First-principles data

Compound & Space group & System & Functional & Minimum optical phonon frequency ω$_{min}$ at the Γ point (imaginary modes negative) [cm⁻¹] \\
\hline
rock salt ZrN & Fm$\bar{3}$m & +3% isotropic strain within the (001) plane & MACE-MPA-0 (machine-learned potential) & 355.0 \\